Simulation summary

KWCl$_6$ (C2/c) by HSE06 → sizes of the largest moments within atomic spheres (W) 0.60 μB